Relaxed structures from a DFT study of these cases:
- an O vacancy with added N near the interface of amorphous Al2O3 on ZnO(11-20)
- an O vacancy near the interface of amorphous Al2O3 on ZnO(11-20)

They can include metastable forms and reference structures, such as a clean host or a free molecule. Learned potentials proposed many of the starting structures, and made any amorphous part.

A periodic cell (Al50NO138Zn64, charge +3, net moment 2 μB), relaxed in r2SCAN:
253
Lattice="11.2082 0 0 0 10.4233 0 0 0 24.4161" pbc="T T T"
Zn 7.501 2.727 0.247
O 7.588 4.747 0.504
O 3.911 7.201 0.527
O 7.559 10.114 0.545
O 9.76 1.803 0.606
Zn 3.804 5.197 0.594
Zn 9.561 10.281 0.619
O 3.775 2.114 0.809
Zn 1.857 2.649 0.754
O 1.845 4.646 0.759
Zn 1.971 7.936 0.783
Zn 7.621 8.029 0.807
O 1.993 9.833 0.848
Zn 3.736 0.111 0.911
O 9.454 7.353 0.87
Zn 9.333 5.337 1.053
O 6.77 2.176 2.133
O 4.776 4.695 2.236
Zn 6.675 5.262 2.161
Zn 4.833 7.856 2.237
Zn 6.742 0.2 2.265
Zn 10.385 2.576 2.292
O 6.696 7.247 2.338
O 4.898 9.853 2.307
Zn 1.039 0.032 2.379
O 1.075 2.015 2.387
Zn 4.89 2.725 2.35
O 10.417 4.573 2.439
O 10.389 9.834 2.366
Zn 1.059 5.271 2.481
O 1.116 7.227 2.453
Zn 10.482 7.882 2.467
Zn 7.644 2.692 3.839
Zn 3.938 0.029 3.939
O 3.959 2.016 3.927
O 7.595 4.668 3.865
Zn 3.93 5.27 3.928
O 3.937 7.251 3.895
O 7.624 9.851 3.856
Zn 9.489 0.044 3.984
O 9.497 2.021 3.957
Zn 2.076 2.622 3.971
O 2.073 4.602 4.003
O 9.494 7.211 4.03
Zn 2.072 7.878 4.029
Zn 7.628 7.857 3.96
O 2.062 9.851 3.982
Zn 9.476 5.23 4.062
Zn 6.744 0.037 5.512
O 6.767 2.022 5.504
Zn 4.891 2.64 5.55
O 4.867 4.619 5.541
Zn 4.869 7.838 5.537
O 4.882 9.817 5.537
Zn 1.121 0.022 5.598
O 1.14 1.998 5.593
Zn 10.475 2.615 5.568
O 10.465 4.596 5.637
Zn 1.132 5.221 5.622
Zn 6.739 5.24 5.551
O 1.125 7.203 5.623
O 6.736 7.22 5.604
Zn 10.462 7.83 5.628
O 10.463 9.813 5.576
Zn 3.945 0.006 7.148
Zn 7.714 2.624 7.128
O 7.694 9.794 7.104
O 3.981 1.986 7.173
O 9.578 1.979 7.22
Zn 2.104 2.607 7.2
O 2.093 4.584 7.221
O 7.678 4.604 7.184
Zn 3.963 5.212 7.189
O 3.951 7.194 7.168
O 9.537 7.179 7.243
Zn 2.076 7.809 7.236
Zn 7.672 7.814 7.234
O 2.085 9.789 7.188
Zn 9.557 10.421 7.221
Zn 9.559 5.198 7.285
Zn 6.776 0.002 8.712
O 4.912 9.791 8.748
O 1.205 1.959 8.839
O 6.84 1.985 8.799
Zn 4.963 2.601 8.762
Zn 10.54 2.567 8.834
O 4.934 4.576 8.8
Zn 1.156 5.173 8.845
Zn 6.804 5.218 8.846
Zn 4.918 7.811 8.76
Zn 10.466 7.79 8.849
O 10.506 9.771 8.832
Zn 1.161 10.403 8.811
O 10.49 4.548 8.914
O 1.124 7.156 8.851
O 6.785 7.2 8.922
O 3.954 7.109 10.345
O 7.778 9.766 10.261
Zn 3.931 10.421 10.322
O 4.069 1.975 10.404
Zn 2.183 2.581 10.434
Zn 7.818 2.635 10.361
Zn 3.992 5.122 10.417
Zn 2.098 7.749 10.427
O 2.102 9.715 10.392
O 9.682 1.952 10.53
O 2.103 4.566 10.453
O 7.73 4.606 10.487
O 9.556 7.092 10.479
Zn 9.644 10.374 10.496
Zn 9.637 5.095 10.606
Zn 7.72 7.814 10.559
Zn 6.869 0.026 11.822
Zn 4.777 7.728 11.947
O 5.005 9.768 11.881
Zn 10.569 7.643 12.025
O 1.439 1.782 12.081
O 6.873 2.005 12.06
Zn 10.761 2.454 12.126
Zn 4.926 2.561 12.064
O 5.05 4.579 12.108
O 10.546 9.636 12.134
Zn 1.25 10.252 12.116
Zn 1.258 5.082 12.217
Zn 6.955 5.224 12.216
O 1.282 7.134 12.213
O 10.585 4.471 12.316
O 6.624 7.204 12.403
O 7.992 9.385 13.029
O 2.606 4.072 13.195
O 2.723 9.396 13.229
O 8.171 4.281 13.435
O 3.74 6.801 13.43
O 9.3 1.519 13.465
O 3.902 1.558 13.48
Al 7.842 2.555 13.466
Al 4.02 5.047 13.516
Al 4.252 10.251 13.454
Al 2.251 7.758 13.604
Al 2.297 2.384 13.708
N 9.759 6.877 13.667
Al 9.541 9.899 13.725
Al 6.944 8.244 13.855
Al 9.881 4.876 14.027
O 0.597 2.484 14.286
O 5.749 9.68 14.396
O 9.743 7.972 14.497
O 11.007 10.403 14.625
O 0.461 5.286 14.731
O 6.783 2.055 14.833
Al 10.373 1.688 14.917
O 4.762 4.435 14.962
O 1.375 8.042 15.159
O 7.434 7.221 15.26
Al 6.838 0.327 15.376
O 9.865 3.556 15.364
O 8.518 10.188 15.412
Al 0.747 3.728 15.557
O 2.44 3.031 15.745
O 2.347 0.334 15.768
Al 5.934 3.342 15.76
Al 0.955 9.731 15.772
O 2.701 5.86 15.986
Al 0.919 6.52 15.998
Al 8.996 7.512 16.152
O 6.95 4.692 16.294
O 5.218 7.821 16.386
Al 3.532 4.246 16.492
Al 6.347 6.373 16.476
O 10.124 1.448 16.642
O 10.312 6.452 16.608
O 4.659 2.693 16.84
Al 3.135 1.487 16.857
Al 3.795 6.879 16.908
O 6.364 0.237 17.048
Al 9.366 10.288 17.081
O 11.019 9.464 17.225
Al 9.789 3.082 17.259
O 0.35 3.799 17.274
O 4.767 5.486 17.449
O 8.591 8.621 17.483
O 7.909 2.763 17.569
Al 5.089 9.236 17.605
O 1.213 6.79 17.808
O 3.95 0.107 17.855
Al 7.549 4.557 17.986
O 7.291 6.452 18.002
Al 7.164 1.312 18.269
O 2.891 4.099 18.349
Al 10.876 5.876 18.287
O 3.68 7.96 18.25
O 2.075 1.557 18.38
O 9.351 4.629 18.368
O 8.675 0.491 18.673
Al 1.248 3.107 18.827
Al 7.581 8.007 18.83
Al 11.032 8.933 18.948
Al 4.528 4.487 18.972
Al 2.203 7.589 19.037
O 6.122 9.061 19.076
Al 2.77 0.112 19.167
O 10.719 2.414 19.237
O 6.267 4.072 19.187
O 10.319 7.3 19.29
O 1.566 9.206 19.297
O 0.42 4.782 19.614
O 6.299 1.458 19.883
Al 9.961 3.93 19.977
Al 9.664 1.203 20.093
O 10.388 9.932 20.256
O 8.616 2.719 20.376
Al 5.702 10.246 20.39
O 2.132 6.682 20.463
O 7.957 7.694 20.51
Al 6.939 3.107 20.566
O 3.896 10.284 20.604
O 1.795 3.04 20.671
O 4.04 4.756 20.65
Al 2.1 4.855 20.67
Al 9.566 6.958 20.916
O 9.412 5.181 21.102
O 6.761 4.375 21.813
O 10.99 7.65 21.824
O 6.585 9.671 21.809
O 1.395 0.215 21.987
O 10.179 1.227 21.961
Al 5.148 5.095 22.018
Al 10.908 9.974 21.995
Al 1.67 2.035 22.086
O 5.374 6.851 22.139
Al 1.557 7.131 22.144
Al 7.005 7.809 22.108
Al 3.132 10.143 22.293
O 1.737 5.301 22.357
O 2.881 8.302 22.544
O 3.307 1.624 22.64
Al 8.549 4.948 22.716
O 8.517 6.89 22.737
O 8.707 3.229 23.114
Al 10.145 2.302 23.372
O 0.697 2.845 23.409
O 4.517 4.21 23.44
Al 4.524 7.948 23.408
O 10.22 9.296 23.498
O 6.099 1.615 23.603
Al 4.526 2.434 23.625
Al 10.247 7.447 23.616
O 4.483 9.843 23.555
Al 6.327 10.205 23.57
O 10.239 5.293 23.693
Al 0.793 5.078 23.792
O 6.352 8.271 23.798
O 0.847 6.99 23.952

A periodic cell (Al50NO138Zn64, charge +1), relaxed in r2SCAN:
253
Lattice="11.2082 0 0 0 10.4233 0 0 0 24.4161" pbc="T T T"
Zn 7.497 2.759 0.219
O 7.593 4.79 0.46
O 3.926 7.207 0.523
O 7.572 10.122 0.536
O 9.82 1.776 0.61
Zn 3.808 5.205 0.595
Zn 9.582 10.268 0.622
Zn 1.858 2.642 0.743
O 3.783 2.12 0.805
O 1.856 4.644 0.75
Zn 1.983 7.956 0.783
Zn 7.64 8.028 0.799
O 1.994 9.854 0.816
Zn 3.738 0.114 0.917
O 9.471 7.354 0.873
Zn 9.337 5.332 1.052
O 6.777 2.184 2.112
Zn 6.681 5.277 2.125
O 4.782 4.7 2.23
Zn 4.844 7.867 2.242
Zn 6.756 0.206 2.26
Zn 10.399 2.567 2.292
Zn 4.899 2.73 2.346
O 6.704 7.263 2.328
O 4.908 9.863 2.309
Zn 1.051 0.03 2.369
O 1.091 2.018 2.383
O 10.427 4.566 2.429
O 1.133 7.223 2.45
O 10.4 9.826 2.375
Zn 1.066 5.271 2.473
Zn 10.498 7.878 2.47
Zn 7.646 2.688 3.823
O 7.599 4.665 3.832
Zn 3.942 0.027 3.946
O 3.966 2.016 3.918
O 9.499 2.019 3.949
Zn 3.935 5.274 3.922
O 3.948 7.253 3.897
Zn 7.636 7.863 3.948
O 7.625 9.857 3.861
Zn 9.496 0.04 3.988
Zn 2.083 2.619 3.968
O 2.08 4.6 3.994
O 9.501 7.204 4.026
Zn 2.081 7.88 4.029
O 2.068 9.851 3.985
Zn 9.477 5.226 4.051
Zn 6.741 0.029 5.52
O 6.762 2.015 5.484
Zn 4.889 2.634 5.545
O 4.868 4.614 5.535
Zn 6.741 5.234 5.516
Zn 4.872 7.835 5.548
Zn 1.121 0.015 5.598
O 1.136 1.994 5.581
Zn 10.471 2.608 5.563
O 10.469 4.589 5.622
Zn 1.133 5.22 5.61
O 1.135 7.199 5.625
O 6.738 7.212 5.583
Zn 10.47 7.826 5.622
O 4.877 9.814 5.554
O 10.459 9.808 5.586
Zn 7.701 2.6 7.117
O 7.68 4.581 7.141
O 7.679 9.784 7.126
O 3.969 1.978 7.16
O 9.566 1.965 7.206
Zn 2.093 2.599 7.189
O 2.092 4.578 7.208
Zn 3.961 5.207 7.181
O 3.956 7.187 7.182
O 9.548 7.168 7.238
Zn 2.082 7.809 7.238
Zn 7.681 7.803 7.203
O 2.074 9.787 7.198
Zn 3.939 10.417 7.171
Zn 9.546 10.406 7.229
Zn 9.557 5.188 7.268
O 6.804 1.947 8.769
O 1.185 1.951 8.817
Zn 10.519 2.55 8.824
Zn 4.936 2.585 8.758
O 4.916 4.566 8.801
Zn 1.155 5.175 8.828
Zn 6.793 5.183 8.792
Zn 4.906 7.793 8.795
Zn 10.492 7.776 8.845
O 4.884 9.771 8.783
O 10.48 9.758 8.848
Zn 1.14 10.393 8.82
Zn 6.755 10.385 8.751
O 10.497 4.531 8.887
O 1.158 7.156 8.869
O 6.777 7.163 8.862
O 7.712 9.737 10.337
O 4.037 1.95 10.383
Zn 7.778 2.53 10.351
Zn 2.16 2.579 10.406
O 7.743 4.507 10.387
O 2.101 4.568 10.432
Zn 3.982 5.153 10.418
O 4.005 7.136 10.431
O 2.069 9.723 10.408
Zn 3.919 10.386 10.383
O 9.645 1.904 10.491
O 9.576 7.069 10.451
Zn 2.133 7.758 10.457
Zn 7.73 7.763 10.471
Zn 9.594 10.323 10.522
Zn 9.626 5.081 10.572
O 1.336 1.816 12.032
Zn 4.904 2.526 12.045
O 4.936 9.757 11.982
Zn 6.807 10.331 11.986
O 6.843 1.953 12.075
Zn 10.661 2.453 12.1
O 5.003 4.545 12.099
Zn 6.92 5.056 12.081
Zn 10.543 7.608 12.073
Zn 4.89 7.752 12.072
Zn 1.174 10.263 12.12
Zn 1.225 5.116 12.174
O 6.755 7.032 12.226
O 1.268 7.144 12.22
O 10.487 9.617 12.16
O 10.572 4.465 12.278
O 7.937 9.281 13.142
O 2.547 4.138 13.193
O 2.618 9.441 13.238
O 9.283 1.532 13.447
O 3.762 1.636 13.383
O 8.158 4.265 13.376
O 3.736 6.821 13.432
Al 7.816 2.549 13.471
Al 3.994 5.06 13.516
Al 4.122 10.339 13.546
Al 2.2 2.443 13.604
N 9.485 6.842 13.556
Al 7.763 7.585 13.597
Al 2.24 7.781 13.605
Al 9.509 9.855 13.798
Al 9.872 4.935 13.985
O 0.566 2.514 14.295
O 9.78 8.029 14.546
O 10.995 0.006 14.628
O 5.426 10.066 14.628
O 0.438 5.317 14.734
Al 10.342 1.699 14.914
O 6.805 2.119 14.869
O 4.742 4.453 14.96
O 1.388 8.06 15.176
O 9.831 3.598 15.348
O 7.521 7.106 15.309
Al 6.785 0.355 15.389
O 8.512 10.295 15.432
Al 0.728 3.757 15.565
O 2.327 0.36 15.77
O 2.407 3.077 15.79
Al 5.91 3.365 15.766
Al 0.949 9.749 15.764
O 2.709 5.898 15.994
Al 0.919 6.542 16.006
Al 9.058 7.527 16.165
O 6.925 4.687 16.34
O 5.28 7.829 16.41
Al 3.513 4.282 16.508
Al 6.386 6.388 16.497
O 10.335 6.447 16.64
O 10.145 1.496 16.657
Al 3.127 1.516 16.838
O 4.636 2.732 16.857
Al 3.831 6.916 16.898
O 6.427 0.271 17.108
Al 9.361 10.327 17.08
Al 9.754 3.142 17.205
O 11.009 9.481 17.221
O 0.32 3.833 17.29
O 4.752 5.499 17.471
O 8.592 8.633 17.483
Al 5.146 9.304 17.546
O 7.928 2.785 17.595
O 3.97 0.139 17.833
O 1.216 6.797 17.821
Al 7.541 4.567 18.022
O 7.281 6.446 18.056
O 3.672 8.004 18.222
Al 7.207 1.336 18.306
Al 10.893 5.867 18.299
O 2.083 1.569 18.379
O 2.871 4.13 18.39
O 9.351 4.637 18.39
O 8.713 0.506 18.695
Al 1.247 3.107 18.843
Al 7.581 8.017 18.832
Al 11.032 8.935 18.942
Al 4.528 4.49 18.978
Al 2.217 7.603 19.025
Al 2.787 0.112 19.139
O 6.12 9.065 19.072
O 6.262 4.062 19.213
O 10.769 2.413 19.325
O 10.323 7.302 19.295
O 1.569 9.219 19.288
O 0.426 4.793 19.638
O 6.314 1.459 19.908
Al 9.967 3.928 19.994
Al 9.691 1.204 20.118
O 10.403 9.923 20.267
O 8.621 2.714 20.377
Al 5.705 10.243 20.381
O 2.156 6.696 20.455
O 7.968 7.712 20.515
Al 6.949 3.102 20.591
O 3.9 10.288 20.595
O 1.832 3.049 20.678
O 4.057 4.768 20.66
Al 2.121 4.864 20.651
Al 9.571 6.957 20.92
O 9.407 5.183 21.114
O 6.768 4.369 21.834
O 11.005 7.642 21.823
O 6.587 9.673 21.807
O 1.405 0.218 21.989
O 10.18 1.203 21.981
Al 5.161 5.099 22.025
Al 10.922 9.961 22.003
Al 1.683 2.039 22.08
O 5.389 6.854 22.142
Al 1.575 7.135 22.135
Al 7.019 7.816 22.11
O 1.756 5.307 22.345
Al 3.142 10.147 22.29
O 2.9 8.307 22.534
O 3.319 1.626 22.636
Al 8.556 4.945 22.748
O 8.526 6.899 22.739
O 8.745 3.234 23.125
Al 10.158 2.293 23.378
O 0.71 2.851 23.398
O 4.522 4.213 23.443
Al 4.537 7.956 23.408
O 10.237 9.278 23.503
O 6.104 1.622 23.586
Al 4.532 2.438 23.623
Al 10.267 7.429 23.619
O 4.495 9.849 23.552
Al 6.337 10.212 23.566
O 10.261 5.323 23.693
Al 0.813 5.087 23.782
O 6.363 8.279 23.797
O 0.877 6.996 23.945

A periodic cell (Al50NO138Zn64, charge +2, net moment 1 μB), relaxed in HSE06:
253
Lattice="11.2082 0 0 0 10.4233 0 0 0 24.4161" pbc="T T T"
Zn 7.503 2.748 0.202
O 7.611 4.782 0.444
O 3.926 7.199 0.503
O 7.564 10.102 0.519
O 9.803 1.787 0.583
Zn 3.813 5.193 0.578
Zn 9.575 10.275 0.603
Zn 1.856 2.644 0.726
O 1.849 4.649 0.738
O 3.78 2.113 0.782
O 9.475 7.365 0.841
Zn 1.987 7.951 0.774
Zn 7.63 8.015 0.783
O 1.999 9.848 0.802
Zn 3.742 0.105 0.893
Zn 9.351 5.345 1.032
O 6.776 2.181 2.115
Zn 6.687 5.263 2.121
Zn 6.752 0.202 2.245
O 4.785 4.693 2.217
Zn 4.85 7.861 2.23
Zn 10.4 2.567 2.278
Zn 4.894 2.721 2.329
O 6.71 7.253 2.318
O 4.904 9.86 2.293
Zn 1.058 0.031 2.352
O 1.092 2.022 2.372
O 10.422 4.572 2.419
O 1.129 7.223 2.435
O 10.401 9.833 2.352
Zn 1.065 5.269 2.469
Zn 10.494 7.885 2.452
Zn 7.651 2.69 3.825
O 7.603 4.668 3.845
O 7.63 9.859 3.85
Zn 3.943 0.029 3.931
O 3.969 2.021 3.917
O 9.507 2.024 3.946
Zn 3.939 5.27 3.914
O 3.949 7.252 3.887
Zn 7.636 7.861 3.944
Zn 9.502 0.041 3.97
Zn 2.08 2.621 3.963
O 2.079 4.605 3.994
Zn 9.483 5.228 4.046
O 9.505 7.21 4.016
Zn 2.079 7.878 4.014
O 2.068 9.853 3.976
Zn 6.75 0.039 5.504
O 6.772 2.03 5.504
Zn 4.894 2.64 5.543
O 4.87 4.622 5.539
Zn 6.745 5.24 5.532
Zn 4.875 7.841 5.532
O 4.885 9.823 5.54
Zn 1.129 0.02 5.588
O 1.146 2.003 5.593
Zn 10.477 2.614 5.563
O 10.467 4.598 5.632
Zn 1.138 5.222 5.615
O 1.134 7.205 5.619
O 6.743 7.222 5.594
Zn 10.467 7.831 5.615
O 10.465 9.818 5.579
Zn 3.949 0.009 7.148
Zn 7.713 2.628 7.129
O 7.691 9.804 7.117
Zn 9.56 0.001 7.217
O 3.984 1.994 7.18
O 9.579 1.987 7.227
Zn 2.103 2.608 7.199
O 2.093 4.589 7.228
O 7.676 4.611 7.188
Zn 3.966 5.216 7.184
O 3.957 7.2 7.174
O 9.542 7.186 7.245
Zn 2.079 7.814 7.227
Zn 7.676 7.82 7.218
O 2.085 9.797 7.199
Zn 9.56 5.204 7.275
Zn 6.775 0.012 8.718
O 6.837 1.999 8.815
Zn 4.957 2.608 8.769
Zn 10.537 2.574 8.838
O 4.928 4.585 8.815
Zn 1.157 5.179 8.848
Zn 6.801 5.222 8.845
Zn 4.914 7.819 8.766
Zn 10.475 7.797 8.845
O 4.908 9.801 8.766
O 10.501 9.782 8.849
Zn 1.16 10.408 8.814
O 1.204 1.968 8.851
O 10.487 4.557 8.921
O 1.133 7.164 8.86
O 6.784 7.206 8.92
Zn 3.931 0.003 10.338
O 7.766 9.783 10.288
O 4.065 1.984 10.423
Zn 2.176 2.586 10.444
Zn 7.808 2.644 10.38
Zn 3.986 5.136 10.427
O 3.96 7.124 10.37
Zn 2.1 7.759 10.434
O 2.097 9.727 10.412
O 9.675 1.965 10.545
O 2.098 4.574 10.468
O 7.719 4.618 10.508
O 9.561 7.104 10.488
Zn 7.734 7.829 10.526
Zn 9.638 10.385 10.506
Zn 9.627 5.109 10.604
Zn 6.857 0.026 11.853
O 4.992 9.774 11.913
Zn 10.555 7.649 12.05
Zn 4.774 7.728 11.98
O 1.425 1.79 12.097
O 6.867 2.012 12.089
Zn 10.742 2.465 12.146
Zn 4.915 2.563 12.084
O 5.036 4.584 12.137
Zn 1.244 10.256 12.129
Zn 1.251 5.09 12.227
Zn 6.947 5.229 12.241
O 1.278 7.143 12.228
O 10.531 9.645 12.159
O 10.576 4.481 12.333
O 6.612 7.208 12.445
O 7.976 9.396 13.066
O 2.594 4.073 13.213
O 2.714 9.394 13.258
O 9.289 1.526 13.49
O 3.882 1.556 13.499
Al 7.834 2.559 13.493
O 8.167 4.28 13.461
Al 4.003 5.046 13.537
O 3.721 6.797 13.455
Al 4.238 10.253 13.477
Al 2.238 7.757 13.62
Al 2.281 2.386 13.716
N 9.754 6.877 13.695
Al 9.531 9.895 13.748
Al 6.94 8.245 13.883
Al 9.878 4.883 14.045
O 0.589 2.476 14.302
O 5.736 9.684 14.423
O 9.717 7.963 14.518
O 10.992 10.401 14.645
O 0.457 5.282 14.749
Al 10.363 1.688 14.935
O 6.765 2.058 14.851
O 4.744 4.432 14.981
O 1.364 8.037 15.174
O 7.421 7.216 15.284
Al 6.83 0.331 15.393
O 9.872 3.553 15.381
O 8.508 10.198 15.432
Al 0.729 3.724 15.568
O 2.325 0.331 15.788
O 2.424 3.027 15.759
Al 5.912 3.34 15.778
Al 0.941 9.726 15.785
O 2.692 5.859 16.005
Al 0.907 6.514 16.012
Al 8.987 7.499 16.167
O 6.934 4.684 16.305
O 5.212 7.812 16.401
Al 3.514 4.242 16.504
Al 6.339 6.364 16.495
O 10.304 6.443 16.619
O 10.128 1.442 16.655
Al 3.115 1.487 16.865
O 4.639 2.693 16.853
Al 3.791 6.871 16.918
O 6.359 0.241 17.062
Al 9.363 10.283 17.087
O 11.008 9.454 17.231
Al 9.8 3.067 17.293
O 0.35 3.801 17.286
O 4.762 5.483 17.461
O 8.587 8.614 17.489
O 7.912 2.755 17.568
Al 5.081 9.233 17.61
O 3.939 0.1 17.848
O 1.197 6.788 17.814
Al 7.547 4.541 17.988
O 7.293 6.44 18.007
O 3.666 7.958 18.247
Al 7.171 1.31 18.279
Al 10.866 5.866 18.296
O 2.075 1.554 18.393
O 2.887 4.095 18.352
O 9.345 4.622 18.371
O 8.678 0.483 18.672
Al 1.244 3.107 18.834
Al 7.578 7.997 18.831
Al 11.022 8.915 18.949
Al 4.526 4.471 18.971
Al 2.193 7.584 19.034
O 6.118 9.049 19.071
Al 2.767 0.1 19.165
O 10.709 2.418 19.218
O 6.261 4.051 19.18
O 10.305 7.29 19.292
O 1.558 9.199 19.286
O 0.411 4.776 19.619
O 6.301 1.446 19.882
Al 9.949 3.927 19.984
Al 9.67 1.2 20.087
O 10.387 9.928 20.243
O 8.612 2.704 20.348
Al 5.703 10.236 20.385
O 2.131 6.672 20.451
O 7.951 7.684 20.503
Al 6.943 3.094 20.566
O 4.037 4.751 20.64
O 3.9 10.274 20.588
O 1.792 3.039 20.664
Al 2.102 4.851 20.667
Al 9.554 6.943 20.928
O 9.396 5.171 21.103
O 6.745 4.343 21.805
O 10.996 7.637 21.805
O 6.59 9.66 21.793
O 10.207 1.23 21.931
O 1.408 0.203 21.952
Al 5.15 5.079 22.009
Al 10.919 9.977 21.977
Al 1.674 2.02 22.071
O 5.382 6.833 22.127
Al 1.563 7.132 22.13
Al 7.007 7.797 22.098
O 1.748 5.304 22.347
Al 3.14 10.133 22.283
O 2.898 8.295 22.512
O 3.313 1.61 22.613
O 8.53 6.892 22.716
Al 8.569 4.937 22.754
O 8.742 3.222 23.088
Al 10.161 2.298 23.355
O 0.716 2.818 23.39
O 4.513 4.194 23.42
Al 4.533 7.942 23.389
O 10.23 9.297 23.466
O 4.494 9.832 23.529
O 6.097 1.603 23.575
Al 4.528 2.419 23.603
Al 10.264 7.452 23.596
Al 6.334 10.195 23.553
O 10.264 5.31 23.675
Al 0.81 5.113 23.785
O 6.357 8.263 23.772
O 0.866 7.007 23.925
